DFT results

According to r²SCAN, under hydrostatic pressure, Ga2PbO4 (No. 40) has a bulk modulus under hydrostatic pressure of 66.4 GPa.